Computed values

Ge(110) on ScAlN2(110) [wurtzite (10-10)] by r²SCAN+rVV10 with HSE06 band edges -> valence offset (film less substrate) 2.43 eV, conduction offset (film less substrate) -1.11 eV